Within r²SCAN, intermetallic ZrTiMoPd (F-43m, No. 216) is found to have an average Bader charge of Zr of 1.35 e, an average Bader charge of Ti of 1.27 e, an average Bader charge of Mo of -1.07 e and an average Bader charge of Pd of -1.54 e.